{"compound": "Pd₃Au₃Zn₂Al₄", "space_group": "P3̄m1", "system": "(112̄0) surface, slab: large", "method": "the study of adsorption in BEEF-vdW (on RPBE's structures)", "BEEF-vdW error estimate for E_ads(H) [eV]": 0.08, "Bayesian error estimate for the CO adsorption energy (BEEF-vdW) [eV]": 0.12, "BEEF-vdW ensemble uncertainty in the adsorption energy difference between H and CO [eV]": 0.06}
{"compound": "Cu₃SbTe₄", "space_group": "I4̄2m", "system": "(102) surface, slab: large", "method": "the study of adsorption in BEEF-vdW (on RPBE's structures)", "BEEF-vdW error estimate for E_ads(H) [eV]": 0.08, "Bayesian error estimate for the CO adsorption energy (BEEF-vdW) [eV]": 0.11, "BEEF-vdW ensemble uncertainty in the adsorption energy difference between H and CO [eV]": 0.12}
{"compound": "TiCuSi", "space_group": "Pnma", "system": "(210) surface, slab: large", "method": "the study of adsorption in BEEF-vdW (on RPBE's structures)", "BEEF-vdW error estimate for E_ads(H) [eV]": 0.06}
{"compound": "NbO-type WN", "system": "(100) surface, slab: large", "method": "the study of adsorption in BEEF-vdW (on RPBE's structures)", "BEEF-vdW error estimate for E_ads(H) [eV]": 0.09, "BEEF-vdW error estimate for E_ads(N) [eV]": 0.14, "BEEF-vdW ensemble standard deviation of E_ads(H) − E_ads(N) [eV]": 0.16}
{"compound": "RuPdAl₂", "space_group": "Pmma", "system": "(001) surface", "method": "the study of adsorption in BEEF-vdW (on RPBE's structures)", "BEEF-vdW error estimate for E_ads(H) [eV]": 0.07, "Bayesian error estimate for the CO adsorption energy (BEEF-vdW) [eV]": 0.12, "BEEF-vdW ensemble uncertainty in the adsorption energy difference between H and CO [eV]": 0.07}
{"compound": "CsCl-type TiRu", "system": "(110) surface, slab: large", "method": "the study of adsorption in BEEF-vdW (on RPBE's structures)", "BEEF-vdW error estimate for E_ads(H) [eV]": 0.06}
{"compound": "Cu2Sb-type MnAlGe", "system": "(111) surface, slab: large", "method": "the study of adsorption in BEEF-vdW (on RPBE's structures)", "BEEF-vdW error estimate for E_ads(H) [eV]": 0.06, "BEEF-vdW error estimate for E_ads(S) [eV]": 0.14, "BEEF-vdW ensemble standard deviation of E_ads(H) − E_ads(S) [eV]": 0.12}
{"compound": "Ir₃AuSn₄", "space_group": "Pmn2₁", "system": "(010) surface, slab: large", "method": "the study of adsorption in BEEF-vdW (on RPBE's structures)", "BEEF-vdW error estimate for E_ads(H) [eV]": 0.09, "BEEF-vdW error estimate for E_ads(S) [eV]": 0.11, "BEEF-vdW ensemble standard deviation of E_ads(H) − E_ads(S) [eV]": 0.14}
{"compound": "CuAl2-type Fe₂B", "system": "(211) surface, slab: large", "method": "the study of adsorption in BEEF-vdW (on RPBE's structures)", "BEEF-vdW error estimate for E_ads(H) [eV]": 0.08}
{"compound": "VGaGe", "space_group": "Fdd2", "system": "(110) surface, slab: large", "method": "the study of adsorption in BEEF-vdW (on RPBE's structures)", "BEEF-vdW error estimate for E_ads(H) [eV]": 0.05, "BEEF-vdW error estimate for E_ads(N) [eV]": 0.23, "BEEF-vdW ensemble standard deviation of E_ads(H) − E_ads(N) [eV]": 0.22}
{"compound": "Ti₂Ta₃Ni₁₃Te₂", "space_group": "P4̄m2", "system": "(001) surface", "method": "the study of adsorption in BEEF-vdW (on RPBE's structures)", "BEEF-vdW error estimate for E_ads(H) [eV]": 0.09, "BEEF-vdW error estimate for E_ads(S) [eV]": 0.16, "BEEF-vdW ensemble standard deviation of E_ads(H) − E_ads(S) [eV]": 0.18}
{"compound": "PtTe5", "space_group": "P2/m", "system": "(001) surface", "method": "the study of adsorption in BEEF-vdW (on RPBE's structures)", "BEEF-vdW error estimate for E_ads(H) [eV]": 0.22, "Bayesian error estimate for the OOH adsorption energy (BEEF-vdW) [eV]": 0.33, "BEEF-vdW ensemble uncertainty in the adsorption energy difference between H and OOH [eV]": 0.18}
{"compound": "CaNi₄Ga", "space_group": "Cmmm", "system": "(010) surface, slab: large", "method": "the study of adsorption in BEEF-vdW (on RPBE's structures)", "BEEF-vdW error estimate for E_ads(H) [eV]": 0.09, "BEEF-vdW error estimate for E_ads(N) [eV]": 0.25, "BEEF-vdW ensemble standard deviation of E_ads(H) − E_ads(N) [eV]": 0.20}
{"compound": "TiV2C3", "space_group": "C2/m", "system": "(131) surface", "method": "the study of adsorption in BEEF-vdW (on RPBE's structures)", "BEEF-vdW error estimate for E_ads(H) [eV]": 0.10}
{"compound": "WCrAs₄", "space_group": "C2/m", "system": "(001) surface, slab: large", "method": "the study of adsorption in BEEF-vdW (on RPBE's structures)", "BEEF-vdW error estimate for E_ads(H) [eV]": 0.20}
{"compound": "MnP-type PtGe", "system": "(011) surface, slab: large", "method": "the study of adsorption in BEEF-vdW (on RPBE's structures)", "BEEF-vdW error estimate for E_ads(H) [eV]": 0.06, "Bayesian error estimate for the CO adsorption energy (BEEF-vdW) [eV]": 0.15, "BEEF-vdW ensemble uncertainty in the adsorption energy difference between H and CO [eV]": 0.13}
{"compound": "Hf₄Ge₂N₃", "space_group": "P3̄m1", "system": "(0001) surface, slab: large", "method": "the study of adsorption in BEEF-vdW (on RPBE's structures)", "BEEF-vdW error estimate for E_ads(H) [eV]": 0.11, "Bayesian error estimate for the OH adsorption energy (BEEF-vdW) [eV]": 0.15, "BEEF-vdW ensemble uncertainty in the adsorption energy difference between H and OH [eV]": 0.10}
{"compound": "γ-TiCu", "space_group": "P4/nmm", "system": "(001) surface, slab: large", "method": "the study of adsorption in BEEF-vdW (on RPBE's structures)", "BEEF-vdW error estimate for E_ads(H) [eV]": 0.08}
{"compound": "Ti₄Ta₃GaAlC₆", "space_group": "P2/m", "system": "(001) surface, slab: large", "method": "the study of adsorption in BEEF-vdW (on RPBE's structures)", "BEEF-vdW error estimate for E_ads(H) [eV]": 0.11, "BEEF-vdW error estimate for E_ads(N) [eV]": 0.36, "BEEF-vdW ensemble standard deviation of E_ads(H) − E_ads(N) [eV]": 0.28}
{"compound": "γ2-Mn₅Al₈", "space_group": "R3m", "system": "(101̄1) surface", "method": "the study of adsorption in BEEF-vdW (on RPBE's structures)", "BEEF-vdW error estimate for E_ads(H) [eV]": 0.11, "BEEF-vdW error estimate for E_ads(S) [eV]": 0.20, "BEEF-vdW ensemble standard deviation of E_ads(H) − E_ads(S) [eV]": 0.18}